## Au5Cu4Ga2 in #12
PET-OMat-S (machine-learned potential) results
heat of formation: -0.09 eV atom⁻¹

## Ag2In2GaSn3 in C222
r2SCAN+SOC results
remark: doubtful: the cell and its end members may not have kept one structure
ΔE_mix vs. C222 Ag2In3Sn3 and C222 Ag2Ga3Sn3: 3.716 meV per atom

## Sc3ZnAl3Si2 (10-10) in #189, film thickness 17.4 Å
DFT-HSE06 results
calculated bandgap: 0.00 eV

## TiIr2In in #139
DFT-r2SCAN results
heat of formation: -0.67 eV atom⁻¹

## Ni2B in I4/mcm, Be substituting for Ni, 1 in 16
DFT-r2SCAN results
DOS within ~0.4 eV of E_F: 0.556 states/eV per atom

## Ca2Ni4InSb3 in #21, Sr_Ca, substitution level 1/6
DFT-r2SCAN results
DOS within ~0.4 eV of E_F: 0.531 states/eV per atom

## PtPdS4 in #14
r2SCAN+rVV10 results
length of lattice vector a: 7.791 Å
unit cell dimension b: 5.450 Å
cell length c: 5.538 Å

## TiTcPtAl in #216
DFT-r2SCAN results
length of lattice vector a: 6.129 Å

## Nb2W2STe7 in P3m1, neutral Li interstitial, 36-atom cell
r2SCAN+rVV10 results
DOS within ~0.4 eV of E_F: 0.422 states/eV per atom

## Ti3Ge in Pm-3n, neutral Ti-on-Ge antisite, 32-atom cell, Ge-rich
r2SCAN+SOC results
E_form: 2.50 eV

## FeB2 in #194
DFT-PBEsol results
DOS within ~0.2 eV of E_F: 0.450 states/eV per atom

## CrRh5 in #65
DFT-PBEsol results
net spin moment: 0.12 μB per atom